Calculated properties

According to r2SCAN+rVV10, bct In(101) on a trigonal Ti2O(0001) substrate, coincidence cell 3 has a work per unit area to separate the interface into two free surfaces of 2.50 J/m2, a shortest distance across the interface of 2.78 Å and a contact potential of -0.849 eV.
According to r2SCAN+rVV10, C49 ZrSi2(010) on a pyrochlore Gd2Ti2O7(100) substrate (remark: this method failed a lab check: work of separation) has a work per unit area to separate the interface into two free surfaces of 1.67 J/m2.